DFT results

We ran r2SCAN+rVV10 on the reaction O-H* + Ru(acac)2(CO)2 → O-Ru(acac)(CO)2* + Hacac (Ru(acac)2(CO)2 = bis(acetylacetonato)dicarbonylruthenium) on β-Si3N4(0001) with 6.0 OH and 6.0 NH per nm² (1.50 nm² cell) (remark: not checked against measurements; the slab has a lower form) and found that its reaction energy from the separated reactants to the adsorbed products is -0.16 eV, its E(separated products) − E(separated reactants) is 0.90 eV, its ΔEr for non-interacting reactants going to non-interacting products, with the surface annealed is 0.52 eV and its desorption energy of the gaseous by-product is 1.06 eV. When the reaction [C2H3O2]* + Ru(acac)2(CO)2 → [C2H3O2]Ru(acac)2(CO)* + CO (Ru(acac)2(CO)2 = bis(acetylacetonato)dicarbonylruthenium) at a full inhibitor layer of acetic acid (bound by AcOH + OH* → C2H3O2* + H2O; 3.4 per nm²) on amorphous SiO₂ with 4.1 OH/nm² (1.45 nm² cell, gas at 10 Pa) is calculated with transition-state theory on ωB97M-V//r2SCAN+rVV10 (remark: not checked against measurements; an unconfirmed saddle; crowded by its periodic images; one patch of a glass that a learned potential made; the separated products may be too high; the slab has a lower form; with estimated vibrations), the log10 of the net rate per site in s⁻¹ at 150 °C, for this reaction in the absence of competing ones is -15.2, the log10 of the net rate per site in s⁻¹ at 250 °C, for this reaction in the absence of competing ones is -13.1 and the log10 of the net rate per site in s⁻¹ at 350 °C, for this reaction in the absence of competing ones is -11.7. When one CO molecule in amorphous organosilicate dielectric (SiCOH) averaging 0.67 methyl groups per silicon atom (simulated as Si₂₇C₁₈O₄₅H₅₄) is calculated with PBE0-D3(BJ) on r2SCAN+rVV10 geometries (remark: not checked against measurements; the glass is a bond-switching model; in some cells a lower path may be missing, or the top is approximate, as no saddle converged, or one of the path's saddles is unconfirmed, so the barrier may be too low), the median of ETS − E_gas for permeation over 5 cells (TS: highest point of the easiest path through the glass, gas: free-gas reference state) is 0.15 eV and the median Ea for diffusion (highest transition state on the easiest route through the glass vs. the most stable site, n = 5 cells) is 0.40 eV. We ran ωB97M-V//ωB97X-D3(BJ) on the gas-phase dissociation SnCl2(py) → SnCl(py) + Cl (py: pyridine) (remark: not checked against measurements) and found that its ΔE_diss(0 K) is 4.13 eV. When the gas-phase oxidative addition MoCp2 + CH3OH → MoH(CH3O)Cp2 is calculated with PW6B95-D3(BJ)//ωB97X-D3(BJ) (remark: the same calculation in ωB97M-V missed its lab check on transition metals' reaction enthalpies), the ΔH_rxn at 298 K is -88.8 kJ mol⁻¹. When the band of the antisymmetric Hf-Cl stretch of Cl bonded to Hf (one mode per cell) at the reacting site after the step O-H* + HfCl4 → O-HfCl3* + HCl on Si(100)-(2×1) surface made up of H–Si–Si–OH dimers with all OH groups on one side of the row (1.2 nm² cell) is calculated with r2SCAN+rVV10 (remark: the product may have lower forms), the mean bond distance of the stretching bonds is 2.341 Å and the bond-parallel Cartesian force constant k∥ between the two bonded atoms is 13.2 eV/Å². We ran r2SCAN on an O atom (bonded to 2 In, 1 Ga and 1 Zn at 1.85 to 2.42 Å) in amorphous oxide with a metal composition of In:Ga:Zn = 2:2:1 (defect-free, quenched sample 7) (remark: such values missed their lab check; a learned potential made the glass; the sign means little, as η is near 1) and found that its C_Q(¹⁷O) is 2.38 MHz and its electric field gradient asymmetry parameter is 0.97. We ran r2SCAN+SOC + Boltzmann transport with a constant mean free path on Sn₄Ni₃ in C2/m (r2SCAN structure, axes b < c < a) (remark: the same calculation in r2SCAN missed its lab check; so anisotropic that a polycrystal's value can lie far from the mean) and found that its direction-averaged ordinary low-field Hall coefficient RH at 295 K (negative for electrons) is 3.46 ×10⁻¹⁰ m³/C. We ran PBE0-D3(BJ)/SMD//B3LYP-D4 on Si nitride Si-N scission by HF (Si(NH₂)₂(OH)-N(SiH₃)₂ cluster, aqueous phase) (3 further explicit waters, etchant at 1 mol/L, associative path) (remark: this method missed its lab check; probably overstates the barrier, as another protonated group would leave first; another path, with a much lower barrier, may be taken instead; ωB97M-V's Si-N barriers are far below those from measured etch rates) and found that its Gibbs free energy barrier at 25 °C (largest rise from the reactants or any preceding minimum) is 69.3 kJ mol⁻¹ and its lg(k/s⁻¹) per bond from Eyring theory at 25 °C and c(etchant) = 1 mol/L is 0.7. When the decomposition of adsorbed Mo(NH₂)I₂ to adsorbed MoI₂ and NH₂ over the Mo/N-terminated (001) surface of β-Mo₂N is calculated with harmonic transition-state theory on RPBE//rev-vdW-DF2 (remark: the program warned about an electronic state; the barrier may be far too high, as the path may not begin at the reactant's lowest pose), the log₁₀ of the forward rate constant kf (s⁻¹) at 200 °C is 6.0, the log₁₀ of the forward rate constant kf (s⁻¹) at 300 °C is 7.3, the log₁₀ of the forward rate constant kf (s⁻¹) at 400 °C is 8.2 and the 300 °C reverse rate constant per site at unit coverages, log10(k/s⁻¹) is 9.6. We ran LAK on r2SCAN geometries on Tl-substituted β-Ga₂O₃ (C2/m, Tl on Ga sites, Tl/(Tl+Ga) = 8.33 at.%, 3.2×10²¹ cm⁻³) (periodic array of neutral dopants, site beside 6 O, at the undoped r2SCAN lattice, site symmetry m, no spin-orbit coupling) (remark: not checked against measurements) and found that its Ev(doped) − Ev(undoped) for the lowest sublevel of the split edge is -0.287 eV, its SW of the lowest VBM sublevel is 11 %, its doping-induced shift of the second-lowest sublevel of the split valence band edge is -0.008 eV and its spectral weight w of the second-lowest-lying state split from the VB edge is 77 %. We ran r2SCAN with half a core hole on an O atom (neighbours Ga at 1.87 Å (which has 4 O), In at 2.07 Å (5 O), In at 2.13 Å (4 O); 3.26 Å from the defect) at an O vacancy (charge 0; the missing O was bonded to 2 In and 1 Ga; nearest metals In at 1.9 Å, In at 1.9 Å, Ga at 3.0 Å, In at 3.1 Å and Ga at 3.5 Å) in amorphous InGaZnO4 (1 eV broadening, energy scale calibrated to ZnO's measured peak) (remark: such values missed their lab check; a learned potential made the glass) and found that its photon energy at which the O K-edge absorption cross section first reaches 0.25 Mb is 531.02 eV, its centroid energy of the O K-edge absorption spectrum between 528 and 548 eV is 538.89 eV, its E_peak (O K-edge XAS, peak 1 of 3) is 535.9 eV, its E_peak (O K-edge XAS, 2nd of 3 peaks) is 539.6 eV and its position of the 3rd of 3 oxygen K-edge X-ray absorption peaks is 543.0 eV.